r2SCAN with HSE06 band edges run on ScRh3 on top of AlN(000-1) (remark: this method failed its lab check) finished: n-SBH = 1.34 eV, p-SBH = 4.27 eV
r2SCAN+rVV10 run on Zr(0001)–NaCl(001) interface (remark: this method failed a lab check: a work of adhesion's change between two substrates) finished: W_sep = 0.58 J m⁻², adhesion energy Wad (capped at twice the metal's surface energy) = 0.58 J m⁻², contact angle = 135 °
r2SCAN+rVV10 run on I4/mmm Hf3Te2(001) on Pbcm TlF(100) finished: minimum interfacial distance = 3.85 angstrom, interface dipole barrier = -0.04 eV
r2SCAN+rVV10 with HSE06 band edges run on trigonal SrSb2O6(10-12)/monoclinic AlGa3N4(010) [wurtzite (11-20)] interface finished: VBM of SrSb2O6 relative to AlGa3N4 = -2.84 eV, CBM of SrSb2O6 relative to AlGa3N4 = -1.72 eV